Calculated properties

Compound, Symmetry, Case, Functional, Remark, Substitutional energy [eV]
SiSn, R3m, "Bi substituting for Sn (BiSn) (next to 4 Sn), 1 in every 16 substituted", GGA-PBEsol, -, 0.60
SiGe, Cm, "In substituting for Si (InSi) (site 4 of 5), 1 in every 15 substituted", PW91, doubtful: it includes the strain energy of another functional's geometry, 0.84